DFT results

Q: What does r2SCAN+D3(BJ)-ATM give for CsCd2GaSe4 (No. 121)?
A: The lowest optical phonon at the zone centre (negative if imaginary) is 30.15 cm⁻¹.

Task: estimate the DFT-r2SCAN result for CsKAgAs (Ama2).
Answer: mean electronic relative permittivity 6.155 and long-wavelength refractive index (mean over directions) 2.481

Q: What does DFT-HSE06 give for Sn3GeSi2 (P-1)?
A: The energy of mixing from Ge2Si and Sn2Si in the Imma structure is 9.793 meV/atom.

Task: estimate the AM05 result for T′-phase La2CuO4 (+3% biaxial strain in (110), no Poisson relaxation).
Answer: density of states within about 0.2 eV of the Fermi level 0.141 states/eV per atom

Q: What does DFT-r2SCAN give for hexagonal Pd2Ge (biaxial ε∥ = -3%, (0001) plane)?
A: The volume is 14.9 Å³/atom.

Task: estimate the r2SCAN+D3(BJ) result for CsBrF2 (No. 166) (biaxial ε∥ = -0.75%, (0001) plane).
Answer: volume 22.7 Å³/atom

Task: estimate the PET-MAD-S 1.6 (machine-learned potential) result for SrPtH2 (No. 166).
Answer: shear modulus (Hill average) 27.72 GPa, Young's modulus (Hill average) 69.83 GPa, elastic constant C11 89.14 GPa, elastic constant C12 35.61 GPa, elastic constant C13 22.21 GPa and elastic constant C33 97.33 GPa

Q: What does CAM-B3LYP give for Sr2CaIn2As4 (No. 12)?
A: The computed band gap is 3.30 eV.